Crystal  System  Theory  Remark  min E_seg vs. interstitial solute in bulk Ta (E_seg < 0: segregation favored) [eV]
N in bcc Ta at the Σ = 3 symmetric tilt boundary, GB plane (112), rotation axis [1-10]  one impurity atom per 0.80 nm²  RPBE  the same calculation in r2SCAN missed its lab check  -0.38